[r²SCAN] Cu3PtSr2Ge4 (space group P-4m2, No. 115): width of the photon-energy range with hyperbolic dispersion = 0.00 eV, mean imaginary part of the interband dielectric function from 800 to 2500 nm = 33
[r²SCAN] Ga4Zn4Sr3 (space group Immm, No. 71): width of the photon-energy range with hyperbolic dispersion = 0.00 eV, mean imaginary part of the interband dielectric function from 800 to 2500 nm = 28
[r²SCAN] BaAg12 (space group I4/mmm): width of the photon-energy range with hyperbolic dispersion = 0.00 eV, mean imaginary part of the interband dielectric function from 800 to 2500 nm = 52
[r²SCAN] Zn2Ni3Fe (space group P4/mmm, No. 123): width of the photon-energy range with hyperbolic dispersion = 0.00 eV, mean imaginary part of the interband dielectric function from 800 to 2500 nm = 53
[r²SCAN] Zn4PdNi (space group C2/m, No. 12): width of the photon-energy range with hyperbolic dispersion = 0.00 eV, mean imaginary part of the interband dielectric function from 800 to 2500 nm = 21
[r²SCAN] Al2Ni5 (space group Cccm, No. 66): width of the photon-energy range with hyperbolic dispersion = 0.00 eV, mean imaginary part of the interband dielectric function from 800 to 2500 nm = 52
[r²SCAN] Al2Cu3Th (space group Cmmm, No. 65): width of the photon-energy range with hyperbolic dispersion = 0.00 eV, mean imaginary part of the interband dielectric function from 800 to 2500 nm = 35
[r²SCAN] Al7Ag (space group P-1, No. 2): width of the photon-energy range with hyperbolic dispersion = 0.00 eV, mean imaginary part of the interband dielectric function from 800 to 2500 nm = 82
[r²SCAN] Sn5Sc (space group Cmmm, No. 65): width of the photon-energy range with hyperbolic dispersion = 0.00 eV, mean imaginary part of the interband dielectric function from 800 to 2500 nm = 78
[r²SCAN] Sn5Al2Ba2 (space group P4/mmm, No. 123): width of the photon-energy range with hyperbolic dispersion = 0.00 eV, mean imaginary part of the interband dielectric function from 800 to 2500 nm = 49
[r²SCAN] YPd4As2 (space group Cmmm): width of the photon-energy range with hyperbolic dispersion = 0.00 eV, mean imaginary part of the interband dielectric function from 800 to 2500 nm = 31
[r²SCAN] BiYLaO2 (space group I4mm, No. 107): width of the photon-energy range with hyperbolic dispersion = 1.74 eV, mean imaginary part of the interband dielectric function from 800 to 2500 nm = 0.54
[r²SCAN] Zn6CuNi2 (space group P-3m1, No. 164): width of the photon-energy range with hyperbolic dispersion = 0.00 eV, mean imaginary part of the interband dielectric function from 800 to 2500 nm = 14
[r²SCAN] Au2Pd2Sr3Ge4 (space group Immm, No. 71): width of the photon-energy range with hyperbolic dispersion = 0.43 eV, mean imaginary part of the interband dielectric function from 800 to 2500 nm = 25
[r²SCAN] Pt6Mg5Sc (space group Cmmm, No. 65): width of the photon-energy range with hyperbolic dispersion = 0.00 eV, mean imaginary part of the interband dielectric function from 800 to 2500 nm = 36
[r²SCAN] InCu6Mg (space group Amm2, No. 38): width of the photon-energy range with hyperbolic dispersion = 0.00 eV, mean imaginary part of the interband dielectric function from 800 to 2500 nm = 33
[r²SCAN] In6ZnSr (space group P4/mmm, No. 123): width of the photon-energy range with hyperbolic dispersion = 0.00 eV, mean imaginary part of the interband dielectric function from 800 to 2500 nm = 40
[r²SCAN] InMg4Sr5 (space group P4/mmm, No. 123): width of the photon-energy range with hyperbolic dispersion = 0.00 eV, mean imaginary part of the interband dielectric function from 800 to 2500 nm = 18
[r²SCAN] AlRh2Y6 (space group Immm, No. 71): width of the photon-energy range with hyperbolic dispersion = 0.00 eV, mean imaginary part of the interband dielectric function from 800 to 2500 nm = 37
[r²SCAN] Zn2Ni3Y (space group Cmmm, No. 65): width of the photon-energy range with hyperbolic dispersion = 0.00 eV, mean imaginary part of the interband dielectric function from 800 to 2500 nm = 42
[r²SCAN] AlGa8Sc2 (space group P4/mmm, No. 123): width of the photon-energy range with hyperbolic dispersion = 0.00 eV, mean imaginary part of the interband dielectric function from 800 to 2500 nm = 63
[r²SCAN] Pd5Ba (space group P6/mmm, No. 191): width of the photon-energy range with hyperbolic dispersion = 0.00 eV, mean imaginary part of the interband dielectric function from 800 to 2500 nm = 31
[r²SCAN] AlAu4La (space group Cmmm, No. 65): width of the photon-energy range with hyperbolic dispersion = 0.00 eV, mean imaginary part of the interband dielectric function from 800 to 2500 nm = 35
[r²SCAN] BiAg8Ca3 (space group R3m, No. 160): width of the photon-energy range with hyperbolic dispersion = 0.00 eV, mean imaginary part of the interband dielectric function from 800 to 2500 nm = 54
[r²SCAN] Ga6Tb (space group P4/nbm, No. 125): width of the photon-energy range with hyperbolic dispersion = 0.00 eV, mean imaginary part of the interband dielectric function from 800 to 2500 nm = 41
[r²SCAN] Sn3Zn4Ba (space group P4/mmm, No. 123): width of the photon-energy range with hyperbolic dispersion = 0.00 eV, mean imaginary part of the interband dielectric function from 800 to 2500 nm = 37
[r²SCAN] GaNb8 (space group Fmmm, No. 69): width of the photon-energy range with hyperbolic dispersion = 0.00 eV, mean imaginary part of the interband dielectric function from 800 to 2500 nm = 85
[r²SCAN] Ga2Zn2Ni3 (space group R-3m, No. 166): width of the photon-energy range with hyperbolic dispersion = 0.00 eV, mean imaginary part of the interband dielectric function from 800 to 2500 nm = 30
[r²SCAN] Y4Rh2Au (space group R-3m): width of the photon-energy range with hyperbolic dispersion = 0.00 eV, mean imaginary part of the interband dielectric function from 800 to 2500 nm = 31
[r²SCAN] SnGa2Sc (space group P4/mmm, No. 123): width of the photon-energy range with hyperbolic dispersion = 0.00 eV, mean imaginary part of the interband dielectric function from 800 to 2500 nm = 43
[r2SCAN+rVV10] BiAuCu (space group P-3m1, No. 164): width of the photon-energy range with hyperbolic dispersion = 0.00 eV, mean imaginary part of the interband dielectric function from 800 to 2500 nm = 48
[r²SCAN] ordered Hf0.5Zr0.5Pd (space group P4/mmm, No. 123): width of the photon-energy range with hyperbolic dispersion = 0.00 eV, mean imaginary part of the interband dielectric function from 800 to 2500 nm = 27